Computed values

r²SCAN+rVV10 run on VPtSi in F-43m, Va_V^{×}, vs. pure elements, 24 atoms/cell (remark: doubtful: it includes the strain energy of another functional's geometry) finished: formation energy = 0.9 eV
PBE+D3 run on MgZnSiO4 in I212121, Va_Zn^{×}, vs. pure elements, 28 atoms/cell (remark: doubtful: it includes the strain energy of another functional's geometry) finished: formation energy = 6.7 eV
PBE+D3 run on KLuF4 in R-3m, neutral Lu vacancy, 24-atom cell, from the pure elements (remark: doubtful: it includes the strain energy of another functional's geometry) finished: formation energy = 17.1 eV
DFT-PBEsol run on Bi4Sb2Te9, Bi_Te^{×} (next to 3 Bi) in a sheet, vs. pure elements, 30 atoms/cell finished: formation energy = 1.1 eV
MACE-MPA-0+D3(BJ) (machine-learned potential) run on Cd2PCl in R3m, neutral Cl-on-P antisite, 28-atom cell, from the pure elements finished: formation energy = -2.2 eV
DFT (r2SCAN) run on Sc2In2GaN5 in Cm, N_i^{×}, vs. pure elements, 30 atoms/cell finished: formation energy = 2.9 eV
DFT-PBEsol run on InGaAlSb3 in Cm, Sb_i^{×}, vs. pure elements, 36 atoms/cell finished: formation energy = 2.6 eV
DFT (r2SCAN) run on HfZrSnSe6, Hf_Zr^{×} in a sheet, vs. pure elements, 36 atoms/cell (remark: doubtful: it includes the strain energy of another functional's geometry) finished: formation energy = 0.0 eV